First-principles data

r²SCAN gives Mo3Ta4W in P4/mmm an atomic volume of 16.7 Å³/atom.

rev-vdW-DF2 predicts that Ca2I6Mn in P-31m has an atomic volume of 37.7 Å³/atom.